Calculated properties

Calculations on the scandium gallium aluminum nitride ScGaAlN3 [I4mm] with PBEsol yield a Debye characteristic temperature from elastic data of 845.2 K.

With HSE06, we obtain for the Ag-In-Sn compound AgInSn2 [P4/mmm] a Debye characteristic temperature from elastic data of 138.2 K.

Calculations on Al2B4N3P3 [C222] with PBEsol yield a Debye characteristic temperature from elastic data of 913.2 K.

With PET-OMAD-S (machine-learned potential), we obtain for B3P2Sb [Imm2] a Debye characteristic temperature from elastic data of 667.1 K.

With PBEsol, we obtain for the Li-Lu-Ag compound LiLuAg [P-62m] a Debye characteristic temperature from elastic data of 168.6 K.

Calculations on CdGaAsS [R3m] with LDA yield a Debye characteristic temperature from elastic data of 282.0 K.

Calculations on the Mg-Sc-Cu compound MgSc2Cu [P4/mmm] with HSE06 yield a Debye characteristic temperature from elastic data of 406.7 K.

Calculations on the iridium tin sulfide IrSnS [P2_1/c] with PBEsol yield a Debye characteristic temperature from elastic data of 362.7 K.

With PBEsol, we obtain for La3Y2LuSb3As3 [Cm] a Debye characteristic temperature from elastic data of 260.7 K.

Calculations on the hafnium titanium aluminum carbide HfTi2AlC4 [Pmmm] with PBEsol yield a Debye characteristic temperature from elastic data of 662.2 K.

With PET-OMat-S (machine-learned potential), we obtain for InBAl3Sb5 [Imm2] a Debye characteristic temperature from elastic data of 259.7 K.

With PBEsol, we obtain for Cu2CdGeS3Se [Cm] a Debye characteristic temperature from elastic data of 290.2 K.

With PET-MAD-S 1.6 (machine-learned potential), we obtain for ordered Rb0.2Cs0.8F [C2/m] a Debye characteristic temperature from elastic data of 179.1 K.

Calculations on the potassium gold arsenide K2AuAs [Cmcm] with PBEsol yield a Debye characteristic temperature from elastic data of 160.1 K.

Calculations on BaGeS2 [Pm] with PBEsol yield a Debye characteristic temperature from elastic data of 263.4 K.

Calculations on the tantalum niobium molybdenum silicide TaNbMoSi6 [P2] with PBEsol yield a Debye characteristic temperature from elastic data of 633.0 K.